First-principles data

## ordered Ba0.5Sr0.5Hg2 (F-43m, #216)
hybrid DFT (HSE06) results
theoretical energy band gap: 0.00 eV

## melilite-type Ba2MgGe2O7
DFT (PBEsol) results
ΔEf: -2.45 eV/atom

## Sc4HfN5(0 1 0) slab (Immm, #71), 8.9 Å thick
GAM results
DOS within ~0.2 eV of EF: 0.151 states/eV per atom

## ZrNbSe4 (P2/m, #10), ultrathin sheet, layer count 1
rVV10 results
ΔEf: -0.90 eV/atom

## TiCu5 (F-43m, #216)
DFT (r2SCAN) results
DOS within ~0.4 eV of EF: 0.564 states/eV per atom
G_VRH: 68.36 GPa
Hill-averaged Young's modulus: 179.2 GPa
elastic stiffness constant C11: 234.3 GPa
elastic stiffness constant C12: 119.9 GPa
elastic stiffness constant C44: 76.99 GPa

## BaGdO3(10-10) slab (R-3c, #167), 5.3 Å thick
DFT (r2SCAN) results
EA: 4.05 eV

## CsRbCd2P2 (P-3m1), (11-20) surface, 4.4 Å film
DFT (r2SCAN) results
valence band maximum below the vacuum level: 2.38 eV

## SrCuCrAs2 (I-4m2), (100) surface, 6.0 Å film
hybrid DFT (HSE06) results
work function φ: 3.68 eV

## Ga3N2P (Cmc21, #36)
r2SCAN+D4 results
volume per atom: 13.7 Å³ per atom

## La2AgAl7 (P4mm, #99), Ga dopant on an Al site (site 4 of 5), 1/28 substitution
hybrid DFT (HSE06) results
DOS within ~0.4 eV of EF: 0.292 states/eV per atom

## In4Al2P5As (Cm, #8)
hybrid DFT (HSE06) results
unit-cell parameter a: 17.85 Å
b: 4.095 Å
unit-cell edge length c: 8.182 Å

## Ru4Ir5 (I4/mmm, #139)
DFT (PBEsol) results
DOS within ~0.4 eV of EF: 0.915 states/eV per atom

## Hf2TiMoN2 (Amm2), (010) surface, 3.7 Å film
r2SCAN+D3(BJ)-ATM+SOC results
work function φ: 3.78 eV

## Au4LiPd2 (Immm)
PET-MAD-S 1.6 (machine-learned potential) results
volume per atom: 16.3 Å³ per atom

## Zr3Cu4Al2(1 1 0) slab (C2/m, #12), 7.6 Å thick
DFT (r2SCAN) results
surface formation energy: 1.90 J m⁻²

## C15 NbCr2 (Fd-3m, #227), vanadium dopant on a Cr site, 1/16 substitution
MS0 results
substitutional energy: -0.55 eV

## mercury selenide (HgSe) (Pnma, #62), ultrathin sheet, layer count 2
rVV10 results
valence band maximum below the vacuum level: 5.26 eV
expt.: HgSe (F-43m): ionisation energy = 5.8 eV (photoelectric threshold)

## Cu3Sn(11-20) slab (P63/mmc, #194), 13.7 Å thick
r2SCAN+SOC results
remark: doubtful: it includes the strain energy of another functional's geometry
surface formation energy: 1.11 J m⁻²

## CmCl3(10-10) slab (P63/m, #176), 19.1 Å thick
PBEsol+U results
remark: doubtful: it includes the strain energy of another functional's geometry
surface formation energy: 0.13 J m⁻²

## SrBiO2Br(1 1 0) slab (P21/m, #11), 10.8 Å thick
r2SCAN+rVV10 results
valence band maximum below the vacuum level: 6.16 eV

## In4NP2As (P1, #1), Fe dopant on an In site (site 3 of 4), 1/16 substitution
r2SCAN+rVV10 results
remark: doubtful: the moment doesn't fit the electron count, so bands are partly filled on this k-mesh
net spin magnetic moment per cell: 4.889 μ_B
largest atomic spin magnetic moment: 3.626 μ_B

## BaCuN (P-1, #2), O dopant on a N site (site 1 of 2), 1/12 substitution
DFT (r2SCAN) results
unit-cell parameter a: 5.550 Å
b: 7.705 Å
unit-cell edge length c: 9.517 Å
⟨d⟩ from the doped site to its 2 NNs: 1.873 Å
relative change in volume per atom: -0.441 %

## Ti6ZnAs2(10-10) slab (P-62m, #189), 17.8 Å thick
DFT (r2SCAN) results
surface formation energy: 2.02 J m⁻²

## VMo (Pm-3m)
PET-MAD-S 1.6 (machine-learned potential) results
ΔEf: -0.14 eV/atom